Computed values

[r2SCAN+rVV10] MoSeS [P-3m1]: highest principal lattice thermal conductivity (LTC) at 300 K from an r2SCAN phonon BTE calculation = 65.37 W/(m K)